cubic BaZrO3 (space group Pm-3m), started as R3m by PBE => energy relative to the Pm-3m structure 0.02 meV/atom
CsPbF3 (space group #140) by SevenNet-0 (machine-learned potential) => energy relative to the Pm-3m structure -6.26 meV/atom
tetragonal BaTiO3 (space group P4mm) by r²SCAN => energy relative to the Pm-3m structure -4.27 meV/atom
PbHfO3 (space group #99) by r²SCAN (remark: doubtful: it includes the strain energy of another functional's geometry) => energy relative to the Pm-3m structure -30.52 meV/atom
tetragonal PbTiO3 by PBEsol => energy relative to the Pm-3m structure -14.00 meV/atom
SrTiO3 (space group #160) by rigid-ion Morse (force field) => energy relative to the Pm-3m structure 0.00 meV/atom
PbZrO3 (space group #99) by PBEsol => energy relative to the Pm-3m structure -46.46 meV/atom
tetragonal perovskite KNbO3 by PBEsol => energy relative to the Pm-3m structure -4.50 meV/atom
SrZrO3 (space group R3m) by LAK => energy relative to the Pm-3m structure -1.74 meV/atom
hexagonal close-packed Sn by rev-vdW-DF2 (remark: doubtful) => energy relative to the Pm-3m structure 7.34 meV/atom
Si (space group #63) by optB88-vdW => energy relative to the Pm-3m structure 3.02 meV/atom
YAlO3 (space group R-3c) by MACE-MPA-0+D3(BJ) (machine-learned potential) => energy relative to the Pm-3m structure -89.65 meV/atom
cubic BaSnO3 (space group #221), relaxed from orthorhombic Amm2 by PW91 (remark: doubtful: it includes the strain energy of another functional's geometry) => energy relative to the Pm-3m structure 0.03 meV/atom
rhombohedral Sb (space group #166), relaxed from R-3m by PET-MAD-S 1.6 (machine-learned potential) (remark: doubtful: it includes the strain energy of another functional's geometry) => energy relative to the Pm-3m structure -44.83 meV/atom
Na3SI (space group #160) by PW91 => energy relative to the Pm-3m structure 0.00 meV/atom
cubic CaZrO3 (space group Pm-3m), started as Cmmm by MACE-MPA-0+D3(BJ) (machine-learned potential) => energy relative to the Pm-3m structure 0.00 meV/atom